{"compound": "ThPO3F3", "space_group": "Cc", "method": "PBEsol, harmonic", "softest optical mode frequency at q = 0 in GGA-PBEsol (negative if unstable) [cm^-1]": 29, "highest zone-centre vibrational frequency in PBEsol neglecting LO–TO splitting [cm^-1]": 1170, "lowest phonon frequency at cell-doubling q-points (PBEsol, negative if imaginary) [cm^-1]": 23, "largest imaginary phonon frequency from PBEsol (shown as negative, 0 if none) [cm^-1]": 0, "ω_max (PBEsol phonons) [cm^-1]": 1238, "average phonon frequency (PBEsol) [cm^-1]": 377}
{"compound": "KBaTa2O6", "space_group": "Fm-3m", "method": "DFT-r2SCAN", "volume [Å³/atom]": 13.2}
{"compound": "Ba2HgAs2", "space_group": "Cmc2_1", "method": "DFT-r2SCAN", "volume [Å³/atom]": 32.9}
{"compound": "MgMn2As2", "space_group": "P4_2/nmc", "method": "r2SCAN+rVV10", "formation energy per atom [eV/atom]": -0.54}
{"compound": "Co3GaSn2", "space_group": "P6/mmm", "method": "DFT-r2SCAN", "formation energy per atom [eV/atom]": 0.01}
{"compound": "NaMgSb", "space_group": "R-3m", "method": "optB86b-vdW", "formation energy per atom [eV/atom]": -0.51}
{"compound": "Li4HfO3F2", "space_group": "Immm", "method": "DFT-r2SCAN", "theoretical electronic band gap [eV]": 4.90}
{"compound": "K6VAsTe3", "space_group": "P63mc", "method": "r2SCANh", "theoretical direct band gap [eV]": 1.59, "density [g cm⁻³]": 2.92}
{"compound": "RbBaAsO4", "space_group": "C2/m", "method": "DFT-HSE06", "formation energy per atom [eV/atom]": -2.10}
{"compound": "Hf2NiAl3", "space_group": "R-3m", "method": "DFT-r2SCAN", "shear modulus [GPa]": 99.7, "Young's modulus E [GPa]": 242}
{"compound": "LuCo3Ge2", "space_group": "P6/mmm", "method": "DFT-r2SCAN", "density [g cm⁻³]": 9.86, "ΔE vs. competing phases [meV/atom]": 82, "atomization energy per atom [eV/atom]": 4.71, "electronic density of states at the Fermi level N(E_F) [per eV per atom]": 0.39}
{"compound": "SrMgSiS4", "space_group": "I-4", "method": "HSEsol", "theoretical electronic band gap [eV]": 3.76}
{"compound": "ScRh6GeP3", "space_group": "P-6", "method": "DFT-r2SCAN", "density [g cm⁻³]": 8.69, "ΔE vs. competing phases [meV/atom]": 29, "atomization energy per atom [eV/atom]": 5.52, "electronic density of states at the Fermi level N(E_F) [per eV per atom]": 0.44}
{"compound": "Y2RhSi2", "space_group": "C2/m", "method": "DFT-r2SCAN", "net spin moment [μ_B/atom]": 0.12}
{"compound": "Ni(ClO2)Cl2", "space_group": "Pc", "method": "r2SCAN+U", "theoretical direct band gap [eV]": 1.16}
{"compound": "RhIrIn2", "space_group": "P4/mmm", "method": "DFT-r2SCAN", "volume [Å³/atom]": 16.6}